Computed values

According to r²SCAN+rVV10, 151Eu Mössbauer spectroscopy of In₂Eu₃P₄ (Pnnm) has a ⟨δ⟩ relative to EuF₃ of -9.6 mm/s.
At the r²SCAN+rVV10 level, 151Eu Mössbauer spectroscopy of Eu₂GeSe₄ (P2₁/m) shows a ⟨δ⟩ relative to EuF₃ of -12.8 mm/s.
At the DFT-r2SCAN level, 151Eu Mössbauer spectroscopy of Eu₅SiO₄Cl₆ (C2/c) shows a ⟨δ⟩ relative to EuF₃ of -14.1 mm/s.
According to DFT-r2SCAN, 151Eu Mössbauer spectroscopy of SnGaEu (P6₃/mmc) has a ⟨δ⟩ relative to EuF₃ of -10.7 mm/s.
According to DFT-r2SCAN, the 151Eu Mössbauer spectrum of Eu2FeSbO7 (Imma) has a ⟨δ⟩ relative to EuF₃ of 0.1 mm/s.
At the DFT-r2SCAN level, 151Eu Mössbauer spectroscopy of Eu₂H₂BrCl (P4mm) shows a ⟨δ⟩ relative to EuF₃ of -12.8 mm/s.